First-principles data

crystal  space group  functional  result
Ba2Pd6GaP  R-3m  DFT (r2SCAN)  occupation n_5p per Ba atom 6.0; band center ε_5p − E$_{F}$ of occupied Ba states -13.46 eV; occupation n_4d per Pd atom 9.4; band center ε_4d − E$_{F}$ of occupied Pd states -2.63 eV; occupation n_4s per Ga atom 1.2; band center ε_4s − E$_{F}$ of occupied Ga states -6.80 eV
La$_{5}$RhZn$_{4}$  No. 123  DFT (r2SCAN)  occupation n_5d per La atom 2.5; band center ε_5d − E$_{F}$ of occupied La states -1.72 eV; occupation n_4f per La atom 0.2; band center ε_4f − E$_{F}$ of occupied La states -1.17 eV; occupation n_4d per Rh atom 8.4; band center ε_4d − E$_{F}$ of occupied Rh states -2.21 eV
P$_{3}$SbTe$_{4}$Y$_{8}$  No. 166  r2SCAN+rVV10  occupation n_4d per Y atom 2.1; occupation n_5s per Sb atom 1.4; band center ε_5s − E$_{F}$ of occupied Sb states -9.97 eV; occupation n_5p per Sb atom 3.8; band center ε_5p − E$_{F}$ of occupied Sb states -2.98 eV; occupation n_3p per P atom 4.0
Au$_{2}$BaCaGa$_{2}$  No. 164  DFT (r2SCAN)  occupation n_4p per Ga atom 2.7; band center ε_4p − E$_{F}$ of occupied Ga states -2.12 eV
BiCsTe$_{3}$Zn  No. 63  r2SCAN+rVV10  occupation n_5p per Cs atom 6.0; centroid of the occupied Cs 5p PDOS (E$_{VBM}$ = 0) -8.40 eV; occupation n_6s per Bi atom 2.0; centroid of the occupied Bi 6s PDOS (E$_{VBM}$ = 0) -10.50 eV; occupation n_6p per Bi atom 2.5; occupation n_3d per Zn atom 10
Fe$_{3}$Ge  No. 59  DFT (r2SCAN)  occupation n_3d per Fe atom 6.8; band center ε_3d − E$_{F}$ of occupied Fe states -2.82 eV; occupation n_4s per Ge atom 1.5; band center ε_4s − E$_{F}$ of occupied Ge states -10.04 eV; occupation n_4p per Ge atom 3.4; band center ε_4p − E$_{F}$ of occupied Ge states -4.60 eV
Y2ZnRhO6  P21/c  DFT (r2SCAN)  occupation n_4d per Y atom 1.2; centroid of the occupied Y 4d PDOS (E$_{VBM}$ = 0) -3.79 eV; occupation n_3d per Zn atom 9.9; centroid of the occupied Zn 3d PDOS (E$_{VBM}$ = 0) -5.30 eV; occupation n_4d per Rh atom 7.0; centroid of the occupied Rh 4d PDOS (E$_{VBM}$ = 0) -3.23 eV
Ba2RhPd  P21/m  DFT (r2SCAN)  occupation n_5p per Ba atom 6.0; band center ε_5p − E$_{F}$ of occupied Ba states -13.93 eV; occupation n_4d per Rh atom 8.8; band center ε_4d − E$_{F}$ of occupied Rh states -1.65 eV; occupation n_4d per Pd atom 9.5; band center ε_4d − E$_{F}$ of occupied Pd states -2.85 eV